Calculated properties

## monoclinic HfO2, Ti_Hf, neutral charge state
PBEsol results
dNN(Ti–O): 1.89 Å
Ti–O stretching force constant for the nearest O atom: 7.2 eV/Å²
separation of titanium from its 2nd nearest neighbouring oxygen atom: 1.92 Å
Ti–O stretching force constant for the 2nd nearest O atom: 4.4 eV/Å²
distance between Ti and its 3rd closest O neighbor: 2.02 Å
Ti–O bond-stretching force constant k (3rd closest O atom): 2.7 eV/Å²